crystal & symmetry & system & theory & solution energy of Cr [eV] & E_sol(Cr) at the solubility limit [eV] & lattice volume change per dissolved chromium atom [Å^3] \\
\hline
TiNb5C6 & #12 & Cr at infinite dilution & DFT-LDA & 0.88 & 1.26 & -4.6 \\
NbRe & #65 & Cr at infinite dilution & DFT (PBEsol) & 0.28 & 0.29 & -2.7 \\